1. amorphous SiO₂ with 4.1 OH/nm², reaction O-H* + InMe3 → O-InMe2* + CH4 (InMe3 = trimethylindium) at a full inhibitor layer of (dimethylamino)trimethylsilane (bound by SiMe3(NMe2) + H* → SiC3H9* + C2H7N; 2.8 per nm²), less one molecule per cell,, supercell area of 1.45 nm²: r2SCAN+rVV10 (remark: not checked against measurements; one patch of a glass that a learned potential made; the slab has a lower form) ΔE‡ relative to the separated reactants -0.06 eV, activation barrier from the adsorbed state 0.66 eV, ETS(inhibited) − ETS(uninhibited), each at its best site 0.56 eV, final-state energy with products adsorbed, relative to reactants at infinite separation -1.77 eV, reaction energy from the separated reactants to the separated products -1.57 eV
2. clean ruthenium (0001) surface, reaction HfCp(NMe2)3 → Hf(C5H5)(NMe2)2* + NMe2* (HfCp(NMe2)3 = (cyclopentadienyl)tris(dimethylamido)hafnium) at a full inhibitor layer of ethanol (bound by EtOH → C2H5O* + ½ H2; 5.7 per nm²), supercell area of 1.57 nm²: optB88-vdW//r2SCAN+rVV10 (remark: not checked against measurements; an unconfirmed saddle; includes a rearrangement of the surface; the inhibitors move aside, over an unknown barrier) ΔE‡ relative to the separated reactants 1.00 eV, activation barrier from the adsorbed state 1.82 eV, ETS(inhibited) − ETS(uninhibited), each at its best site 2.70 eV